DFT results

Crystal; Case; Functional; Electron affinity χ [eV]
GaN (gallium mononitride); (110) slab, about 10 Å thick, with indium in place of the outermost gallium; LDA; 4.9